crystal, symmetry, system, method, result
PbSbO3, Pm-3m, -, WC, "near-Fermi-level density of states (DOS, window half-width ≈ 0.2 eV) 0.149 states/eV per atom"
Li2PdAl, F-43m, -, DFT (LDA), "near-Fermi-level density of states (DOS, window half-width ≈ 0.2 eV) 0.359 states/eV per atom; Fermi velocity averaged over the Fermi surface 8.581 10⁵ m/s; polarization-averaged intraband plasma energy 7.514 eV; ρ × λ (directional average) 8.069 10⁻¹⁶ Ω m²"
Fe2Sb, P4/nmm, on the lattice of Fe2As, DFT-PBEsol, "near-Fermi-level density of states (DOS, window half-width ≈ 0.2 eV) 0.943 states/eV per atom; spin polarization ratio near the Fermi energy -28.22 %; highest spin magnetic moment among all atomic sites 1.633 μB"
CoRuGeSi, P4mm, -, DFT (LDA), "near-Fermi-level density of states (DOS, window half-width ≈ 0.2 eV) 0.691 states/eV per atom; Fermi velocity averaged over the Fermi surface 2.378 10⁵ m/s"